DFT results

HSE06 gives GaOF (space group Pmmn) a calculated band gap of 5.08 eV.
HSEsol gives PbIn32Sn8S31 (space group P1) a mean atomic volume of 26.4 Å^3/atom.
r2SCAN+rVV10 gives the (310) surface of A15 Nb3Ge (space group Pm-3n) a surface formation energy of 2.44 J m-2.
When NbGe2 (P6222) is measured, the formation enthalpy is -87.1 kJ/mol (hexagonal, 298 K, derived from disproportionation temperature and thermodynamic data). r²SCAN gives C40 niobium digermanide an E_form of -0.33 eV per atom.
r²SCAN predicts that the Ti4SnO10(-111) surface (space group P-1) has a surface formation energy of 0.72 J m-2.
r2SCAN+rVV10 gives Ba2TaAs3 (space group C2/c) a density of 5.85 g/cm³, an energy relative to the most stable decomposition products of 15 meV/atom and an atomization energy per atom of 4.75 eV per atom.
an optimally tuned hybrid (PBE-based, with a spin-orbit correction) gives kesterite Cu2BeSnS4 an offset of the lowest direct gap above the band gap, calculated with the optimally tuned hybrid of 0.00 eV.
r²SCAN gives BaCa3La6Sc4Mg6Ge10H6 (space group P4mm) a Wulff-averaged surface energy of 0.64 J m-2, a Wulff area ratio A_{hkl}/A_total for the dominant form of 63 %, a flatness of the Wulff construction of 3.26, an elongation of the Wulff polyhedron of 1, an equilibrium morphology sphericity of 0.72 and a nanoparticle formation energy (size 5 nm) of -0.609 eV per atom.
r²SCAN predicts that RbY2Sc2Hf2B10O2 (space group P-6m2) has an energy relative to the most stable decomposition products of 132 meV/atom and a DOS(E_F) of 0.19 per eV per atom.
r²SCAN gives BaAg3Al2 (space group Cmcm) a modulus of rigidity of 27 GPa and a Young's modulus E of 71 GPa.
r²SCAN predicts that Zr2AlSi2 (space group Immm) has a density of 5.14 g/cm³, an energy relative to the most stable decomposition products of 4 meV/atom, an atomization energy per atom of 5.65 eV per atom and a DOS(E_F) of 0.41 per eV per atom.
r2SCAN+rVV10 predicts that CsMgScSe2S (space group Cmc21) has a density of 3.87 g/cm³ and an atomization energy per atom of 4.30 eV per atom.